Mn3CoSn8 (P422) by DFT-PBEsol (remark: doubtful) -> second-order elastic constant C13 50.55 GPa, second-order elastic constant C33 190.1 GPa, second-order elastic constant C44 43.17 GPa, largest atomic spin magnetic moment 2.743 μ_B, Hill-averaged Poisson ratio 0.243, isotropic aggregate VP 4.428 km s⁻¹